Within PET-MAD-S 1.6 (machine-learned potential), RhAgCu₄ (No. 216) is found to have a longitudinal wave velocity of the polycrystalline aggregate of 4.761 km/s, a transverse acoustic velocity vT in polycrystalline form of 2.441 km/s and a θD from elastic constants of 348.1 K.
Within PBEsol, ZrTiHfN₃ (No. 44) is found to have a longitudinal wave velocity of the polycrystalline aggregate of 7.397 km/s, a transverse acoustic velocity vT in polycrystalline form of 4.292 km/s and a θD from elastic constants of 639.2 K.